A native Si interstitial in yttrium monosilicide (YSi) (space group Cmcm, no. 63) was studied in RPBE + transition-state theory with r2SCAN vibrations (remark: the same calculation in r2SCAN missed its lab check on diffusion in compounds; a lower path may exist), where its lg D of the migrating defect in the [100] direction (a axis), D in cm² s⁻¹, 300 °C equals -12.5.
Bis(ethylcyclopentadienyl)ruthenium adsorbed on a full inhibitor layer of benzaldehyde (bound by benzaldehyde → C7H5O* + ½ H2; 2.5 per nm²), less one molecule per cell, on bare Ru(0001) surface (surface cell area 1.57 nm²) was studied in transition-state theory on rev-vdW-DF2//r2SCAN+rVV10 (remark: not checked against measurements; with estimated vibrations), where its Arrhenius activation energy of molecular desorption at 250 °C equals 0.93 eV, its decadic logarithm of the molecular desorption rate constant in s⁻¹ at 150 °C equals 7.2, its decadic logarithm of the molecular desorption rate constant in s⁻¹ at 250 °C equals 9.3 and its decadic logarithm of the molecular desorption rate constant in s⁻¹ at 350 °C equals 10.7.
the aqueous cleavage of the Si-Ge bond of SiH(GeH3)(SiH3)-GeH3 (a cluster model of SiGe) by water (3 further explicit waters, in pure water, associative path) was studied in ωB97M-V/C-PCM//B3LYP-D4 (remark: this method missed its lab check; in ωB97M-V/SMD it lies below a neighboring minimum, so is no barrier from that side), where its G(TS1) − ΣG(isolated reactants) at 25 °C (Si–O bond formation and 2 H transfers) equals 121.3 kJ/mol.
Within rev-vdW-DF2, the band of the scissor of NH2 bonded to Mo (one mode per cell) at the reacting site after the step O-MoCl4* + NH3 → O-MoCl3(NH2)* + HCl (earlier: MoCl5 binds at O-H and loses Cl as HCl) on (101) surface of α-cristobalite SiO2 with 4.9 Q³ silanols/nm² (1.6 nm² surface cell) (remark: such values missed their lab check in r2SCAN+rVV10; the product may have lower forms) is found to have a harmonic frequency ω of 1499 cm-1.